compound  symmetry  system  theory  DOS within ~0.2 eV of EF [states/eV per atom]
NiNbSi  I4/mmm  keeping the ZrNiSi lattice  MS2  0.771